BiCdS<sub>2</sub>Br [C2/m, No. 12] by HSE06 → calculated bandgap energy 2.58 eV
AuInTe<sub>2</sub> [P3m1, No. 156] by HSE06 → calculated bandgap energy 0.00 eV
ZnNiHfO<sub>4</sub> [Imma, No. 74] by r2SCAN+U → calculated bandgap energy 3.11 eV
Rb<sub>2</sub>RuOs<sub>3</sub>O<sub>12</sub> [R-3m, No. 166] by HSE06 → calculated bandgap energy 0.39 eV
Rb<sub>2</sub>AgHgF<sub>6</sub> [Fm-3m, No. 225] by HSE06 → calculated bandgap energy 0.68 eV
Mg<sub>2</sub>AuBi [P4/mmm, No. 123] by HSE06 → calculated bandgap energy 0.00 eV
TlGeS<sub>2</sub> [Pnma, No. 62] by HSE06 → calculated bandgap energy 2.11 eV
ScFeGeH [P4/nmm, No. 129] by HSE06 → calculated bandgap energy 0.00 eV